Computed values

According to r2SCAN+rVV10, Nd₂O₃ (011̄1) on a Si (111) substrate, lattice match 2 has a work per unit area to separate the interface into two free surfaces of 2.35 J m⁻², a minimum interfacial distance of 1.69 Å and an interface dipole of -2.05 eV.